Calculated properties

Formula	System	Functional	Remark	Result
bare tungsten(110)	reaction MoOCl4 → MoOCl3* + Cl* at a full inhibitor layer of butylphosphonic acid (bound by BuPO3H2 → PC4H10O3* + ½ H2; 5.4 per nm²), 1.48 nm² periodic slab, gas held at 10 Pa	transition-state theory on rev-vdW-DF2//r2SCAN+rVV10	not checked against measurements; each molecule is taken to wait as the bound ion; from a constrained structure, not a true saddle; the adsorbed precursor is ionized, so this holds only at about one per cell; the inhibitors move aside, over an unknown barrier; the top may be a constrained point on the way into the layer; with estimated vibrations	Arrhenius activation energy of the reaction from the adsorbed state (400 °C) 1.56 eV; log10 of the rate constant of the reaction from the adsorbed state in s⁻¹ (400 °C) 0.5; log10 of the forward rate per site in s⁻¹, ignoring the reverse reaction (400 °C) 0.4
amorphous SiO2 after drying, with exposed, strained Si and a free OH coverage of 1.4 per nm²	reaction SiHCl3 → SiCl3* + H*, 1.45 nm² periodic slab, gas held at 10 Pa	transition-state theory on rev-vdW-DF2//r2SCAN+rVV10	this method missed its lab check on sticking probabilities; one patch of a glass that a learned potential made; the slab has a lower form	Arrhenius activation energy of the reaction from the adsorbed state (250 °C) 0.68 eV; log10 of the rate constant of the reaction from the adsorbed state in s⁻¹ (250 °C) 5.1; log10 of the reverse rate constant in s⁻¹ (250 °C) -2.9; log10 of the forward rate per site in s⁻¹, ignoring the reverse reaction (250 °C) -2.8
hydroxylated m-ZrO2(-111), bridging OH coverage 4.5 nm⁻²	reaction [C4H8O]H* + Hf(NMe2)4 → [C4H8O]Hf(NMe2)3* + HNMe2 (Hf(NMe2)4 = tetrakis(dimethylamido)hafnium) at a full inhibitor layer of butanal (bound by butanal + H* → C4H9O*; 3.0 per nm²), 1.33 nm² periodic slab, gas held at 10 Pa	transition-state theory on optB88-vdW//r2SCAN+rVV10	not checked against measurements; from a constrained structure, not a true saddle; the top may be a constrained point on the way into the layer; with estimated vibrations	Arrhenius activation energy of the reaction from the adsorbed state (250 °C) 0.80 eV; log10 of the rate constant of the reaction from the adsorbed state in s⁻¹ (250 °C) 0.1; log10 of the reverse rate constant in s⁻¹ (250 °C) 2.9; log10 of the reaction probability per collision (250 °C) -10.1
amorphous Al2O3 film surface with an areal OH density of 7.2/nm²	reaction O-H* + HfCl4 → O-HfCl3* + HCl, 1.11 nm² periodic slab, gas held at 10 Pa	transition-state theory on rev-vdW-DF2//r2SCAN+rVV10	this method missed its lab check on sticking probabilities; includes a surface proton's move; one patch of a glass that a learned potential made; other bonds change too; the saddle may be that of another motion; the slab has a lower form	Arrhenius activation energy of the reaction from the adsorbed state (250 °C) 0.75 eV; log10 of the rate constant of the reaction from the adsorbed state in s⁻¹ (250 °C) 7.1
amorphous Si3N4 with 4.3 NH2 and 4.3 NH per nm²	reaction WF6 → WF5* + F* at a full inhibitor layer of acetic acid (bound by AcOH + NH2* → C2H3O2* + NH3; 4.3 per nm²), 1.16 nm² cell, gas at 10 Pa	transition-state theory on rev-vdW-DF2//r2SCAN+rVV10	not checked against measurements; its edge-sharing tetrahedra may be unusually reactive; one patch of a glass that a learned potential made; the slab has a lower form; with estimated vibrations	Arrhenius activation energy of the reaction from the adsorbed state (400 °C) 0.40 eV; log10 of the rate constant of the reaction from the adsorbed state in s⁻¹ (400 °C) 8.8; log10 of the reverse rate constant in s⁻¹ (400 °C) 7.6; log10 of the forward rate per site in s⁻¹, ignoring the reverse reaction (400 °C) -0.9
bare copper(111)	reaction RuO4 → RuO3* + O* at a full inhibitor layer of acetic acid (bound by AcOH → C2H3O2* + ½ H2; 6.7 per nm²), less one molecule per cell,, 1.48 nm² periodic slab, gas held at 10 Pa	transition-state theory on r2SCAN+rVV10	not checked against measurements; the inhibitors move aside, over an unknown barrier; with estimated vibrations	Arrhenius activation energy of the reaction from the adsorbed state (250 °C) 0.81 eV; log10 of the prefactor of the reaction from the adsorbed state in s⁻¹ (250 °C) 13.2; log10 of the rate constant of the reaction from the adsorbed state in s⁻¹ (250 °C) 5.3; log10 of the reverse rate constant in s⁻¹ (250 °C) 11.0; log10 of the forward rate per site in s⁻¹, ignoring the reverse reaction (250 °C) 4.2
bare Ru(0001)	reaction Ru(tmm)(CO)3 → C7H5O3Ru* + H* (by C-H scission; Ru(tmm)(CO)3 = tricarbonyl(trimethylenemethane)ruthenium) at a full inhibitor layer of pivalic acid (bound by tBuCOOH → C5H9O2* + ½ H2; 3.8 per nm²), 1.57 nm² cell, gas at 10 Pa	transition-state theory on r2SCAN+rVV10	not checked against measurements; from a constrained structure, not a true saddle; the inhibitors move aside, over an unknown barrier; the top may be a constrained point on the way into the layer; with estimated vibrations	Arrhenius activation energy of the reaction from the adsorbed state (250 °C) 1.66 eV; log10 of the prefactor of the reaction from the adsorbed state in s⁻¹ (250 °C) 12.1; log10 of the rate constant of the reaction from the adsorbed state in s⁻¹ (250 °C) -4.0; log10 of the reverse rate constant in s⁻¹ (250 °C) -0.6; log10 of the reaction probability per collision (250 °C) -16.7
amorphous HfO2 with 6.7 OH per nm²	reaction [C4H10O3Si]H* + HfCp(NMe2)3 → [C4H10O3Si]Hf(C5H5)(NMe2)2* + HNMe2 (HfCp(NMe2)3 = (cyclopentadienyl)tris(dimethylamido)hafnium) at a full inhibitor layer of butyltrihydroxysilane (bound by Si(nBu)(OH)3 + OH* → SiC4H11O3* + H2O; 4.2 per nm²), 1.19 nm² cell, gas at 10 Pa	transition-state theory on optB88-vdW//r2SCAN+rVV10	not checked against measurements; from a constrained structure, not a true saddle; one patch of a glass that a learned potential made; the reference layer relaxed to a lower form; with estimated vibrations	Arrhenius activation energy of the reaction from the adsorbed state (250 °C) 0.62 eV; log10 of the rate constant of the reaction from the adsorbed state in s⁻¹ (250 °C) 2.2; log10 of the reaction probability per collision (250 °C) -7.4
bare TiN(100) surface	reaction C6H18NSi2* + H2 → SiMe3(NHSiMe3) + H* at a full inhibitor layer of hexamethyldisilazane (bound by SiMe3(NHSiMe3) → Si2C6H18N* + ½ H2; 1.7 per nm²), 1.78 nm² periodic slab, gas held at 10 Pa	transition-state theory on optB88-vdW//r2SCAN+rVV10	r2SCAN+rVV10 missed its lab check on layers' densities and losses	Arrhenius activation energy of the reaction from the adsorbed state (250 °C) 0.50 eV; log10 of the rate constant of the reaction from the adsorbed state in s⁻¹ (250 °C) 4.6; log10 of the reverse rate constant in s⁻¹ (250 °C) 8.4; Arrhenius activation energy of desorption of the gaseous product (250 °C) 1.57 eV; log10 of the rate constant of desorption of the gaseous product in s⁻¹ (250 °C) 5.5; log10 of the reaction probability per collision (250 °C) -9.7
bare molybdenum(110)	reaction MoO2Cl2 → MoOCl2* + O* at a full inhibitor layer of butanoic acid (bound by nPrCOOH → C4H7O* + O* + ½ H2; 3.9 per nm²), 1.54 nm² periodic slab, gas held at 10 Pa	transition-state theory on rev-vdW-DF2//r2SCAN+rVV10	not checked against measurements; a lower path may exist; from a constrained structure, not a true saddle; the inhibitors move aside, over an unknown barrier; the rate leaves out the wait in a deeper state, so may be far too fast; the top may be a constrained point on the way into the layer; with estimated vibrations	Arrhenius activation energy of the reaction from the adsorbed state (400 °C) 0.81 eV; log10 of the rate constant of the reaction from the adsorbed state in s⁻¹ (400 °C) 7.8; log10 of the reverse rate constant in s⁻¹ (400 °C) 0.2; log10 of the reaction probability per collision (400 °C) -4.9